Simulation summary

CuAu-I ordered InGaAs2, Ir-on-Ga substitution, N↑ − N↓ equivalent to 1 μB at q = +1 and 2 μB at q = 0 | DFT-r2SCAN (remark: the spin is unsure; one charge would lose its carrier to a band; from an extrapolated curve; such barriers missed their lab check, and real ones can be far lower) | classical barrier for hole capture at charge state 0 (configuration-coordinate diagram): 0.10 eV
α-quartz SiO2 (space group P3221), B on Si's site next to interstitial Li, charge 0, C1 but nearly C2 symmetry, local vibrational mode: the 3rd highest of 4, in a phonon gap | DFT-r2SCAN (remark: its lab check passed, but had no case like this) | isotopic shift Δν in the harmonic approximation (¹⁰B relative to ¹¹B at the B atom of the defect): 20.8 cm^-1
isolated neutral B–Pt atom pair, lowest-energy state found, with respect to the isolated atoms | scalar-relativistic LDA (remark: not checked against measurements; lacks spin-orbit coupling, which matters here) | pair interaction energy at an interatomic distance of 0.8 Å: 113.8 eV | pair interaction energy at an interatomic distance of 0.9 Å: 63.84 eV | pair interaction energy at an interatomic distance of 1 Å: 34.63 eV | pair interaction energy at an interatomic distance of 1.1 Å: 17.25 eV | pair interaction energy at an interatomic distance of 1.2 Å: 6.735 eV | pair interaction energy at an interatomic distance of 1.3 Å: 0.341 eV
B-substituted wurtzite GaN (20.8% cation-site substitution), single-domain, fully relaxed Ga38B10N48 supercell, one special quasi-random structure | DFT (LDA) (remark: the same calculation in r2SCAN+rVV10 missed its lab check) | d31: -0.4 pm/V | d15: -2.6 pm/V